r²SCAN gives BaCu4Ga4 (I4/m) a volumetric mass density of 6.83 g/cc, a ΔE vs. competing phases of 79 meV atom⁻¹, a cohesive energy (E_coh) of 3.43 eV/atom and a total density of states (TDOS) at EF of 0.17 per eV per atom.
r²SCAN predicts that La₂RbF₇ (P6₃/mmc, hexagonal) has a volumetric mass density of 4.43 g/cc and a cohesive energy (E_coh) of 5.62 eV/atom.